Calculated properties

## H-covered Si(111), reaction GeH3(g) + H* → GeH4(g) (abstraction by a radical) at a surface Si atom, 1.15 nm² cell
HSE06-D3(BJ)//r²SCAN+rVV10 with a ωB97M-V cluster correction results
remark: not checked against measurements
E_ads of the unreacted molecule (negative = bound): -0.28 eV
E_rxn (separated products vs. separated reactants): -0.20 eV
energy of reaction from isolated reactants to adsorbed products, before any product desorbs: -0.41 eV
desorption energy of the gaseous product: 0.21 eV

## α-quartz SiO2(0001), fully dehydroxylated, Si–O–Si bridged, etch step (*O)SiF3 + HCl(g) → *OH + SiClF3(g) (HCl breaking the last Si-O back bond; once the site has reacted with 3 HF), computational cell spanning 1.44 nm² in the surface plane
HSE06-D3(BJ)//r²SCAN+rVV10 with a ωB97M-V cluster correction results
remark: not checked against measurements
adsorption energy ΔE_ads of the unreacted species (more negative = more strongly bound): -0.24 eV
energy of reaction for infinitely separated reactants and products: 0.40 eV
ΔE_rxn from isolated reactants to adsorbed products (before desorption): 0.04 eV
desorption energy of the gas-phase product: 0.36 eV